Q: What does HSE06-D3(BJ)//r²SCAN+rVV10 with a CCSD(T) cluster correction give for the reaction O-AlCl2* + N2H4 → O-AlCl(NHNH2)* + HCl (co-reactant's ligand exchange; following O-H* + AlCl3 → O-AlCl2* + HCl; the grafted Al is bonded to one O and one OH of the surface) on OH-terminated α-cristobalite SiO2(101) with 4.9 OH nm⁻² as single silanols (periodic cell with a 1.63 nm² cross section) (remark: not checked against measurements; includes a rearrangement of the surface)?
A: The binding energy of the reactant to the surface (negative if bound) is -1.21 eV.